Crystal  Symmetry  Functional  Remark  Magnetic moment [μB per atom]  measured
LaYI₃Br₃  R3, #146  HSE06  -  0.00  -
Lu₅Sc₂NbSn₁₆  P1̄, #2  r²SCAN  -  0.00  -
Heusler Fe₂MnSi  -  OFR2  -  0.00  saturation moment per atom 0.583 μB (L2_1)
RhSn  P2₁3, #198  r²SCAN  -  0.00  -
NaPtGa₂  Pnma, #62  r²SCAN+rVV10  -  0.00  -
CaInN  P4/nmm, #129  r²SCAN+rVV10  -  0.00  -
SrLaPrCo₂ThO₈  P4mm, #99  HSE06  4f moments left out  0.00  -
Nb₇Mo₂C₈  C2/m, #12  r²SCAN  -  0.00  -